Computed values

With B3LYP-D4/C-PCM with 12 explicit outer waters, we obtain for [Fe(H₂O)₆]²⁺(aq) (oct., mult. = 5) a Fe–water bond distance (avg.) of 2.172 Å, an avg. no. of H-bonds donated to outer H₂O of 11.7 and an average number of H-bonds accepted from outer-shell waters of 2.7.